Computed values

With DFT (r2SCAN), we obtain for Al3Sc (L12, Cu3Au structure type), Σ5 (310)[001] symmetric tilt GB, Sc on Al site (substitutional at Al, d = 0.9 Å from the GB plane, antisite coverage 1 per 1.06 nm²) (remark: not checked against measurements) a ΔE_seg from a substitutional site in bulk Al3Sc (negative = attractive) of -1.28 eV. Calculations on Cl substituting for Sc at the coincidence interface of Al3Sc(111) with N-terminated TiN(111) (substituting on the most compressed Sc site, one solute atom per 0.87 nm², matched at 1:4 surface cells, rotated by 0°, TiN strained by -3.4% and -3.4%) with DFT (r2SCAN) (remark: not checked against measurements; an idealized interface, with no sites tried inside the TiN; the solute relaxes over 1 Å off that site) yield a ΔE_seg from a substitutional site in bulk Al3Sc (negative = attractive) of 0.01 eV. With rev-vdW-DF2, we obtain for S substituting for Al at the coincidence interface of Al3Sc(111) with two sheets of graphene (one solute atom per 0.87 nm², matched at 3:16 surface cells, rotated by 30°, graphene strained by 1.8% and 1.8%) (remark: not checked against measurements; an idealized interface, with no sites tried inside the graphene) a lowest segregation energy, referenced to a substitutional site in bulk Al3Sc (negative values favour segregation) of -1.57 eV. With DFT (r2SCAN), we obtain for Ti on the Al site at the coincidence interface between Al3Sc(111) and O-terminated α-quartz SiO2(0001) (substitutional solute on the Al sublattice at 2.8 Å from the interfacial plane, 0.87 nm² per solute, 3:4 supercell matching, rotation 30°, in-plane strain in SiO2 of 1.7% and 1.7%) (remark: not checked against measurements; an idealized interface, with no sites tried inside the SiO2; the partner has distorted; a lower structure may exist) a ΔE_seg from a substitutional site in bulk Al3Sc (negative = attractive) of -0.38 eV. With DFT (r2SCAN), we obtain for Cl substituting for Al at the metastable form of the coincidence interface of Al3Sc(111) with N-terminated wurtzite AlN(000-1) (substituting on the most open Al site, one solute atom per 1.16 nm², matched at 4:13 surface cells, rotated by 13.9°, AlN strained by 3.2% and 3.2%) (remark: not checked against measurements; an idealized interface, with no sites tried inside the AlN; the clean interface may be only metastable; the solute relaxes over 1 Å off that site) a ΔE_seg from a substitutional site in bulk Al3Sc (negative = attractive) of -2.29 eV. Calculations on S substituting for Al at the coincidence interface of Al3Sc(111) with Si-terminated 3C-SiC(111) (substitutional solute on the Al sublattice at 1.2 Å from the interfacial plane, 1.16 nm² per solute, 4:13 supercell matching, rotation 13.9°, in-plane strain in SiC of 4.1% and 4.1%) with DFT (r2SCAN) (remark: not checked against measurements; an idealized interface, with no sites tried inside the SiC) yield a ΔE_seg from a substitutional site in bulk Al3Sc (negative = attractive) of -1.26 eV. Calculations on Si substituting for Sc at the coincidence interface of Al3Sc(111) with Ti(0001) (one solute atom per 0.87 nm², matched at 1:4 surface cells, rotated by 0°, Ti strained by -1.6% and -1.6%) with RPBE (remark: not checked against measurements; an idealized interface, with no sites tried inside the Ti) yield a lowest segregation energy, referenced to a substitutional site in bulk Al3Sc (negative values favour segregation) of -1.71 eV. With DFT (r2SCAN), we obtain for S occupying Al sites at the coincidence-lattice interface of Al3Sc(111) against Ta-terminated TaN(0001) (WC structure) (substitutional solute on the Al sublattice at 3.6 Å from the interfacial plane, 0.87 nm² per solute, 1:4 supercell matching, rotation 0°, in-plane strain in TaN of -1.6% and -1.6%) (remark: not checked against measurements; an idealized interface, with no sites tried inside the TaN) a ΔE_seg from a substitutional site in bulk Al3Sc (negative = attractive) of -0.33 eV.